DFT results

A substitutional Mn impurity at the Ni site in NiSi (Pnma) was studied in r²SCAN (remark: not checked against measurements), where its formation energy relative to that of Mn's most stable site (extreme Ni-rich limit, where a native defect costs no energy) equals 1.14 eV, its formation energy relative to that of Mn's most stable site (extreme Si-rich limit, where a native defect costs no energy) equals 0.00 eV and its formation energy relative to that of Mn's most stable site (chemical potentials midway between their two extremes) equals 0.00 eV.